crystal & symmetry & case & theory & remark & result & experimental value \\
\hline
GeScBiTe4 & I-4m2, tetragonal & ε_[001] = +3%, uniaxial & DFT (r2SCAN) & - & cell parameter a 6.064 angstrom; length of lattice vector c 12.43 angstrom; density 6.084 g/cm3; ⟨dNN⟩ 2.985 angstrom; shortest Sc–neighbor distance in the first coordination shell 2.933 angstrom; first-shell Sc bond distance (max.) 3.033 angstrom & - \\
IrAgCdSn & P2_1, monoclinic & - & DFT-PBE & - & cell parameter a 5.218 angstrom; b 5.379 angstrom; length of lattice vector c 5.542 angstrom; density 11.45 g/cm3; ⟨dNN⟩ 2.719 angstrom; angle β between the conventional lattice vectors a and c 97.82 ° & - \\
Tl3FeF6 & Fm-3m, cubic & - & PBE+U & - & cell parameter a 9.210 angstrom & - \\
WSTe & R3m & at 2 GPa & PBE+D3(BJ) & - & cell parameter a 3.306 angstrom; length of lattice vector c 18.93 angstrom; density 9.548 g/cm3; ⟨dNN⟩ 2.515 angstrom; shortest Te–neighbor distance in the first coordination shell 2.711 angstrom; first-shell Te bond distance (max.) 2.711 angstrom & - \\
PbSrFeBiO6 & F-43m & at 9 GPa & DFT-PBEsol & not the ground state & cell parameter a 7.964 angstrom; density 8.622 g/cm3; ⟨dNN⟩ 2.065 angstrom; shortest Sr–neighbor distance in the first coordination shell 2.820 angstrom; first-shell Sr bond distance (max.) 2.820 angstrom; volume change -5.919 % & - \\
Ba2ZrTiO6 & P4mm & - & DFT-PBE & - & cell parameter a 4.152 angstrom; length of lattice vector c 8.244 angstrom; density 5.957 g/cm3; ⟨dNN⟩ 2.196 angstrom & - \\
TaMoS3Se & P3m1 & -0.5% biaxial strain in the (0001) plane & r2SCAN+D3(BJ) & - & cell parameter a 3.265 angstrom; length of lattice vector c 12.43 angstrom; density 6.543 g/cm3; ⟨dNN⟩ 2.451 angstrom; shortest S–neighbor distance in the first coordination shell 2.411 angstrom; first-shell S bond distance (max.) 2.455 angstrom & - \\
La3YO6 & P3m1, trigonal & ε_[1-100] = -3%, uniaxial & DFT-PBE & - & cell parameter a 3.820 angstrom; length of lattice vector c 12.32 angstrom; density 6.255 g/cm3; ⟨dNN⟩ 2.351 angstrom; shortest La–neighbor distance in the first coordination shell 2.324 angstrom; first-shell La bond distance (max.) 2.739 angstrom & - \\
cubic GeTe & Fm-3m & - & DFT-PBEsol & - & cell parameter a 5.904 angstrom; density 6.464 g/cm3; ⟨dNN⟩ 2.952 angstrom & a = 6.009 Å (NaCl type, high-temperature cubic phase, above about 720 K), density 6.14 g/cm³ (halite) \\
InPbS & R-3m & at 1 GPa & rev-vdW-DF2 & - & cell parameter a 3.724 angstrom; length of lattice vector c 42.38 angstrom; density 6.930 g/cm3; ⟨dNN⟩ 2.682 angstrom; shortest Pb–neighbor distance in the first coordination shell 3.017 angstrom; first-shell Pb bond distance (max.) 3.017 angstrom & - \\
NbB2 & P63/mmc & at 8 GPa & DFT-PBEsol & - & cell parameter a 3.010 angstrom; length of lattice vector c 14.45 angstrom; density 6.708 g/cm3; ⟨dNN⟩ 1.939 angstrom; avg. NN distance at the Nb site (10 neighbors) 2.387 angstrom & NbB2 (hexagonal, P6/mmm) at ambient pressure: density 6.97 g/cm³ \\
Si3CO8 & C2/m & at 12 GPa & DFT-PBE & - & cell parameter a 8.419 angstrom; b 5.117 angstrom; length of lattice vector c 4.154 angstrom; density 4.164 g/cm3; ⟨dNN⟩ 1.659 angstrom; shortest Si–neighbor distance in the first coordination shell 1.695 angstrom & - \\
Gd2Au2GaP & P-6m2, hexagonal & at 2 GPa & DFT-PBEsol & - & cell parameter a 4.301 angstrom; length of lattice vector c 7.522 angstrom; density 11.15 g/cm3; ⟨dNN⟩ 2.688 angstrom; shortest Ga–neighbor distance in the first coordination shell 2.483 angstrom; first-shell Ga bond distance (max.) 2.483 angstrom & - \\
TaSe2 & P63/mmc & - & PBE+D3(BJ) & - & cell parameter a 3.423 angstrom; length of lattice vector c 12.69 angstrom; density 8.736 g/cm3; ⟨dNN⟩ 2.595 angstrom; shortest Se–neighbor distance in the first coordination shell 2.595 angstrom; first-shell Se bond distance (max.) 2.595 angstrom & a = 3.436 Å (2H (C27)), density 8.66 g/cm³ (2H) \\
Ti2IrPtSi4 & Pm, monoclinic & -1.5% equibiaxial strain in (100) & DFT (LDA) & - & cell parameter a 5.120 angstrom; b 3.870 angstrom; length of lattice vector c 5.496 angstrom; density 9.080 g/cm3; ⟨dNN⟩ 2.472 angstrom; shortest Ti–neighbor distance in the first coordination shell 2.558 angstrom & - \\
ScGaO3 & R32, rhombohedral & - & DFT-PBE & - & cell parameter a 5.210 angstrom; length of lattice vector c 14.11 angstrom; density 4.885 g/cm3; ⟨dNN⟩ 2.016 angstrom; shortest O–neighbor distance in the first coordination shell 1.988 angstrom; first-shell O bond distance (max.) 2.223 angstrom & - \\